Calculated properties

With DFT (r2SCAN), we obtain for LaTcO3 in Pnma a ΔH_f of -2.58 eV per atom.
Calculations on ZrMoC2 in P6_3/mmc with DFT (r2SCAN) yield a magnetization M of 0.00 μB/atom.